Calculations on tetragonal Ti3AuAl2 [P4/mmm] with r2SCAN+SOC yield a calculated band gap E_g of 0.00 eV.

With HSEsol, we obtain for Al2HfN2 [C2/m] a DOS near E_F (about ±0.4 eV) of 0.249 states/eV per atom.

With HSE, we obtain for tetragonal La2AsSe [P4/mmm] (remark: without LO-TO splitting) a top zone-centre optical mode of 178 cm^-1.

With vdW-DF-C09, we obtain for Hf3Mg2 [R-3m] a softest optical mode frequency at q = 0 (negative if unstable) of 83.16 cm^-1.